Computed values

Q: What does TASK give for a near-interface H-decorated P_Si defect in the polar-face SiO$_{2}$/4H-SiC stack (3.2 Å deep in 4H-SiC, interface 1, Si-face (0001) 4H-SiC/SiO$_{2}$) (remark: one site in one model; a metastable level in HSE06; the passivant doesn't stay bonded at the defect; the same calculation in HSE06 missed its lab check)?
A: The (+2/+1) charge transition level above the VBM of 4H-SiC is 0.88 eV.